Calculated properties

Tl2Ag2HgZn3As4Se12 (space group C2), pair: Hg Zn
functional: PET-MAD, in a cluster expansion on structures that the potential relaxed and DFT didn't
ordering energy by a learned potential's cluster expansion: 7 meV per atom